InGa2P3 [P63mc, No. 186], neutral gallium vacancy (site 1 of 2), 36-atom supercell; r²SCAN (remark: doubtful); calculated widest gap in the density of states around EF: 0.853 eV